compound & symmetry & system & theory & remark & result \\
\hline
MgO & Fm-3m & Au on Mg's site, net spin 2 μB at charge +1 and 1 μB at charge 0 & HISS & the spin is unsure; this method missed its lab check & (1+/0) CTL above the VBM 2.94 eV; (1+/0) CTL below the CBM 4.87 eV \\
hydroxylated α-cristobalite SiO₂(101) (single silanols, 4.9 OH/nm²) & - & reaction O-SiH2(NEt2)* + NH3 → O-SiH(NH2)(NEt2)* + H2 (co-reactant's ligand exchange; following O-H* + SiH2(NEt2)2 → O-SiH2(NEt2)* + HNEt2; the grafted Si is bonded to one O of the surface), 1.63 nm² cell & r2SCAN+rVV10 & not checked against measurements & pre-reaction adsorption energy (negative = energetically favorable) -0.70 eV; reaction energy from separated reactants to separated products -0.68 eV; net energy change for adsorption plus surface reaction, starting from separated reactants and excluding product desorption -0.75 eV; energy required to desorb the gaseous product 0.07 eV \\
amorphous Ga-Zn oxide (Ga:Zn = 5:1) & - & Ga atom (bonded to 5 O; 3.93 Å from the defect) at interstitial H (charge -1; as a hydroxyl; nearest metals Ga at 2.4 Å, Ga at 2.6 Å, Zn at 2.6 Å, Ga at 2.7 Å and Zn at 2.9 Å) & HSE06 on r2SCAN geometries & such values missed their lab check; a learned potential made the glass; metals trap two of the electrons; includes a lasting rearrangement of the glass & C_Q(⁷¹Ga) -4.2 MHz \\
zinc-blende Si₀.₅Ge₀.₅ & F4̄3m, No. 216 & Pd_Si defect, an ordered alloy, charge +1, spin 1/2, about C3v symmetry, nucleus: Si with 4 Ge at 2.39 to 2.41 Å, 6.19 Å from the atom with the most spin, mean of 3 alike & HSE & sensitive to the k-mesh; the isotropic part lacks core polarization & ²⁹Si isotropic hyperfine coupling constant -18.2 MHz; anisotropic ²⁹Si hyperfine constant b (A∥ = a + 2b) -4.38 MHz \\